* AgSr₂ (I4/mcm, #140): HSE06 V/N 39.6 Å^3/atom
* Ag₄Br₅Na (I4/mmm, #139): AM05 (remark: doubtful: it includes the strain energy of another functional's geometry) formation enthalpy -0.53 eV per atom
* ordered In₀.₅Al₀.₅BN₂ (I4̄2m, #121): DD-RSH-CAM calculated electronic band gap 4.62 eV
* B₂Nb₃ (P4/mbm, #127): SOGGA density of states within about 0.2 eV of the Fermi energy 0.286 states/eV per atom
* ordered Cd₀.₈Mg₀.₂Se (R3̄m, #166): SevenNet-l3i5 (machine-learned potential) B0 64 GPa
* C₃TaZr₂ (P3̄m1, #164): r2SCAN frequency of the lowest Γ-point optical mode (negative values denote imaginary frequencies) 107.6 cm-1
* S₃Sn₂TaTe₃ (P3m1, #156): optB86b-vdW density of states within about 0.2 eV of the Fermi energy 0.535 states/eV per atom
* GaMoW (I4mm, #107): LDA density of states within about 0.2 eV of the Fermi energy 0.810 states/eV per atom, avg. Fermi velocity vF 3.453 10⁵ m/s
* ordered Si₀.₅Ge₀.₅ (P6̄m2, #187), strained +2.4% in shear between [0001] and [112̄0]: PET-OMat-S (machine-learned potential) strain energy 1.842 meV atom⁻¹, shear stress τ 1.114 GPa
* ordered Cd₀.₂Hg₀.₄Zn₀.₄Se (R3m, #160), (0001) biaxial strain, ε∥ = +3.6%, ε⊥ = 0: r2SCAN mean distance to the closest neighbouring atom 2.597 Å, min. Se–1NN distance 2.472 Å, distance from Se to its farthest first-shell neighbor 2.704 Å
* Sn5GeS2Se2Te2 (Cm): HSE06 me* 0.12 m0
* CuHg₇ (Fmmm, #69): r2SCAN formation enthalpy 0.14 eV per atom
* Co3Ag2Cu (C2/m), on the lattice of Co3Ag2Al: PET-OMat-S (machine-learned potential) frequency of the lowest Γ-point optical mode (negative values denote imaginary frequencies) 71.42 cm-1
* NiRh₄ (I4/m, #87): LDA V/N 12.7 Å^3/atom
* WAs2 (C2/m), -1% biaxial strain in the (001) plane: PBEsol V/N 16.5 Å^3/atom
* ordered CaSn₀.₅Ge₀.₅S₂ (P2/m, #10), with the lattice vectors of Ca₂SnGeSe₄: r2SCAN frequency of the lowest Γ-point optical mode (negative values denote imaginary frequencies) -117.2 cm-1